DFT results

| compound | case | functional | remark | result |
|---|---|---|---|---|
| reaction Al(CH3CH(CH2)CH3)3I* → Al(CH3CH(CH2)CH3)2I* + CH3CH(CH2)CH3* on Al/Cu-terminated θ-CuAl2(101) | - | r2SCAN+rVV10//rev-vdW-DF2 | the same calculation in rev-vdW-DF2 missed its lab check; an earlier saddle may be higher; only an estimate, as no saddle converged | forward barrier E_a,fwd, referenced to the adsorbed reactant 0.28 eV |
| cleavage of Al(CH3)ClI* into Al(CH3)Cl* and I* on Al/Cu-terminated η2-CuAl(001) (setting with b shortest and a longest) | - | rev-vdW-DF2 | this method missed its lab check | forward barrier E_a,fwd, referenced to the adsorbed reactant 0.42 eV; apparent activation energy relative to the gas-phase reactant -1.72 eV |
| elementary step Si2H6* → SiH3SiH2* + H* on the Co/Si-terminated CoSi(100) surface precovered by 0.6 iPr-dad nm⁻² | 1.56 nm² cell, iPr-dad: 1,4-diisopropyl-1,4-diazabutadiene | RPBE//rev-vdW-DF2 | it may split as it lands | forward barrier E_a,fwd, referenced to the adsorbed reactant 0.32 eV |
| surface step Zn(C2H5)(acac)* → Zn(acac)* + C2H5* on the Co(0001) surface | acac: acetylacetonate | optB88-vdW//rev-vdW-DF2 | the same calculation in rev-vdW-DF2 missed its lab check; a bond is so stretched that an adsorbate may be little more than its pieces | forward barrier E_a,fwd, referenced to the adsorbed reactant 0.17 eV |
| SiIOH* dissociating to OH* + SiI* on Mo/Si-terminated tetragonal MoSi2 (110) | - | RPBE//rev-vdW-DF2 | - | forward barrier E_a,fwd, referenced to the adsorbed reactant 1.20 eV |
| the reaction HCOOH* → COOH* + H* on Ru(0001) precovered with 1.3 cod per nm² | 1.59 nm² cell, cod: 1,5-cyclooctadiene | r2SCAN+rVV10//rev-vdW-DF2 | the same calculation in rev-vdW-DF2 missed its lab check on clean surfaces' barriers | forward barrier E_a,fwd, referenced to the adsorbed reactant 0.10 eV; activation barrier for the back reaction starting from separately adsorbed products 1.22 eV |
| reaction RuH2(PF3)4* → RuH(PF3)4* + H* on Al-terminated RuAl(100) precovered with 4.3 C2H5 per nm² | simulation cell of 1.61 nm² in the surface plane | RPBE//rev-vdW-DF2 | an adsorbed state may be short-lived; only a state on top of the layer, and a chemisorbed one may have been missed; the program warned about an electronic state; the reactant is unbound in this method, so this means little | forward barrier E_a,fwd, referenced to the adsorbed reactant 3.01 eV |
| NH2N* dissociation to NHN* + H* at the (100) surface of iridium | - | optB88-vdW//rev-vdW-DF2 | the same calculation in rev-vdW-DF2 missed its lab check | forward barrier E_a,fwd, referenced to the adsorbed reactant 0.84 eV |
| the reaction HfCp2* → Hf(Cp)* + (Cp)* on Hf/N-terminated HfN(100) | - | rev-vdW-DF2 | this method missed its lab check; DFT didn't follow the whole path | forward barrier E_a,fwd, referenced to the adsorbed reactant 1.04 eV |
| reaction SiH2Cl2* → SiH2Cl* + Cl* on Si-terminated CoSi2(111) precovered with 3.6 CO per nm² | simulation cell of 1.12 nm² in the surface plane | optB88-vdW//rev-vdW-DF2 | the same calculation in rev-vdW-DF2 missed its lab check on clean surfaces' barriers | forward barrier E_a,fwd, referenced to the adsorbed reactant 0.90 eV; activation barrier for the back reaction starting from separately adsorbed products 1.15 eV; apparent activation energy relative to the gas-phase reactant 0.32 eV; ΔE_a,app (covered − clean), with gas-phase reference states -0.11 eV |
| reaction Ni(iPr-dad)* → Ni(CH3CH(CH3)NCHCHNC(CH3)CH3)* + H* on Ni/Si-terminated NiSi(010) (axes b < a < c) | iPr-dad: 1,4-diisopropyl-1,4-diazabutadiene | optB88-vdW//rev-vdW-DF2 | the same calculation in rev-vdW-DF2 missed its lab check; the surface itself rearranges | forward barrier E_a,fwd, referenced to the adsorbed reactant 0.61 eV |
| the reaction AlCl2F* → AlClF* + Cl* on Al-terminated NiAl(100) | - | RPBE//rev-vdW-DF2 | - | forward barrier E_a,fwd, referenced to the adsorbed reactant 0.21 eV; apparent activation energy relative to the gas-phase reactant -1.77 eV |
| elementary step SiBr3* + * → SiBr2* + Br* on Mo5Si3(110) with Si termination | - | rev-vdW-DF2 | this method missed its lab check; further bonds break past the saddle | forward barrier E_a,fwd, referenced to the adsorbed reactant 0.14 eV |
| surface reaction HF(a) → F(a) + H(a) over Si-terminated Mo3Si(110) precovered by F at 8.9 per nm² | simulation cell of 1.35 nm² in the surface plane | rev-vdW-DF2 | this method missed its lab check on clean surfaces' barriers; the surface itself rearranges | forward barrier E_a,fwd, referenced to the adsorbed reactant 0.95 eV; activation barrier for the back reaction starting from separately adsorbed products 1.37 eV |
| H loss from adsorbed CH3OH to give CH3O* and H* on Rh(211) after preadsorption of 1.7 C5H5 per nm² | simulation cell of 1.78 nm² in the surface plane | RPBE//rev-vdW-DF2 | the search may have missed a lower arrangement of the layer | forward barrier E_a,fwd, referenced to the adsorbed reactant 0.66 eV; activation barrier for the back reaction starting from separately adsorbed products 1.24 eV |
| reaction Ti(N(CH3)2)Cl2* → Ti(N(CH3)2)Cl* + Cl* on Si-terminated C49-TiSi2(021) (axes a < c < b) | - | optB88-vdW//rev-vdW-DF2 | the same calculation in rev-vdW-DF2 missed its lab check | forward barrier E_a,fwd, referenced to the adsorbed reactant 0.22 eV |